When Cr replacing Li in ferroelectric lithium metaniobate (space group R3c) is calculated with r2SCAN, the local moment on the Cr atom (charge +3, in its PAW sphere) is 1.87 μB and the local moment on the Cr atom (charge +2, in its PAW sphere) is 2.59 μB.
We ran r2SCAN on interstitial Cr in tetragonal PbTiO3 (space group P4mm) (remark: a lower state may be missing; this charge state isn't settled) and found that its local moment on the Cr atom (charge 0, in its PAW sphere) is 2.45 μB.